Simulation summary

Task: estimate the DFT (r2SCAN) result for an O atom (bonded to 2 Ga and 1 Zn; 3.05 Å from the defect) at interstitial H (charge -1; as a hydroxyl; nearest metals Ga at 2.3 Å, Zn at 2.4 Å, Ga at 2.6 Å, Ga at 3.1 Å and Zn at 3.2 Å) in amorphous gallium zinc oxide with an atomic Ga:Zn ratio of 5:1 (remark: such values missed their lab check; a learned potential made the glass; metals trap two of the electrons).
Answer: ¹⁷O quadrupolar coupling constant C_Q 4.69 MHz and asymmetry parameter of the nuclear quadrupole interaction 0.86